Formula; Symmetry; experimental value; Functional; Remark; Computed optical gap by G0W0 and the Bethe-Salpeter equation [eV]
NaBC4O8; I-42m; -; G0W0 with the Bethe-Salpeter equation (from r²SCAN); estimated for the indirect exciton, with the direct one at 4.49 eV; 4.36
hexagonal Ga1 Na1 O1 Se1; No. 176; -; G0W0 with the Wannier-Mott model (from r²SCAN); with the binding by the Wannier-Mott model; 4.38
NaSiC2; P-3m1; -; G0W0 with the Wannier-Mott model (from r²SCAN); with the binding by the Wannier-Mott model; 2.37
rhombohedral BaTiO3; -; BaTiO3 (tetragonal, P4mm): band gap = 3.3 eV; G0W0 with the Bethe-Salpeter equation (from r²SCAN); estimated for the indirect exciton, with the direct one at 4.22 eV; 3.82
monoclinic Br5 Li1 Pb2; No. 15; -; G0W0 with the Bethe-Salpeter equation (from r²SCAN); estimated for the indirect exciton, with the direct one at 4.36 eV; 4.22